Within PBE+D3(BJ), ZrPI in P3m1 is found to have a lowest optical phonon at the zone centre (negative if imaginary) of 94.56 cm⁻¹, a mean electronic relative permittivity of 12.56 and a long-wavelength refractive index (mean over directions) of 3.544. FePtNi in P3m1 was studied in EAM (force field), where its lowest optical phonon at the zone centre (negative if imaginary) equals 74.34 cm⁻¹. Within PET-OMat-S (machine-learned potential), Mn$_2$STe in No. 160 is found to have a lowest optical phonon at the zone centre (negative if imaginary) of 31.47 cm⁻¹. CsRbO$_2$ in No. 44 was studied in PBEsol, where its lowest optical phonon at the zone centre (negative if imaginary) equals 77.94 cm⁻¹. InAlAsBi in No. 160 was studied in PET-OMAD-S (machine-learned potential), where its lowest optical phonon at the zone centre (negative if imaginary) equals 35.61 cm⁻¹. MgFeF$_4$ in No. 65 was studied in r2SCAN, where its lowest optical phonon at the zone centre (negative if imaginary) equals 67.08 cm⁻¹. Within EAM (force field), Mo$_2$Co in No. 140 is found to have a lowest optical phonon at the zone centre (negative if imaginary) of 148.5 cm⁻¹. Within EAM (force field), Mg$_2$Ag$_5$ in No. 12 is found to have a lowest optical phonon at the zone centre (negative if imaginary) of 71.65 cm⁻¹. PdNi in No. 12 was studied in MEAM (force field), where its lowest optical phonon at the zone centre (negative if imaginary) equals 118.3 cm⁻¹. Within SevenNet-l3i5 (machine-learned potential), Al2CTe in R3m is found to have a lowest optical phonon at the zone centre (negative if imaginary) of 97.30 cm⁻¹. Within MACE-MPA-0 (machine-learned potential), Li$_2$GaAlO$_4$ in No. 12 is found to have a lowest optical phonon at the zone centre (negative if imaginary) of 219.8 cm⁻¹. Within SevenNet-0 (machine-learned potential), In$_2$Ga$_2$AlAs$_5$ in No. 160 is found to have a lowest optical phonon at the zone centre (negative if imaginary) of 30.66 cm⁻¹.